Ir2PbB2 (I4/mmm) was studied in PET-OMAD-S (machine-learned potential), where its average volume per atom equals 13.6 Å^3/atom. Within SevenNet-0 (machine-learned potential), monoclinic CoGe2 (cobalt digermanide) (C2/m, no. 12) (under biaxial strain of +2% in the (001) plane) is found to have an average volume per atom of 14.9 Å^3/atom. cubic IrSr3O6 (Fm-3m, no. 225) was studied in MACE-MPA-0 (machine-learned potential), where its average volume per atom equals 15.6 Å^3/atom. Within DFT-r2SCAN, rhombohedral CuAu2Sb4 (R-3m, no. 166) is found to have an average volume per atom of 23.6 Å^3/atom. orthorhombic Tl2WMoO8 (Immm, no. 71) was studied in DFT-r2SCAN, where its average volume per atom equals 13.2 Å^3/atom. Within r2SCAN+D3(BJ), trigonal Mo3ZrS6Te2 (P3m1, no. 156) is found to have an average volume per atom of 20.6 Å^3/atom. tetragonal GaZnCo2Pt2Hf2 (P-4m2, no. 115) (under an applied pressure of 3 GPa) was studied in DFT-r2SCAN (remark: doubtful), where its average volume per atom equals 14.9 Å^3/atom. Within DFT-PBEsol, Hg5ZnSe5Te (P3) (+3% biaxial strain in the (0001) plane) is found to have an average volume per atom of 29.6 Å^3/atom. tetragonal NiPd2Mn (P4/mmm, no. 123) was studied in DFT (LDA) (remark: not the ground state), where its average volume per atom equals 12.9 Å^3/atom. Within DFT-PBEsol, orthorhombic LuGe3 (Cmcm, no. 63) is found to have an average volume per atom of 19.0 Å^3/atom. Within HSE12, hexagonal V2ScB6 (P6/mmm, no. 191) is found to have an average volume per atom of 8.2 Å^3/atom. Within SevenNet-0 (machine-learned potential), rhombohedral WLaMg2O6 (R3, no. 146) is found to have an average volume per atom of 12.3 Å^3/atom.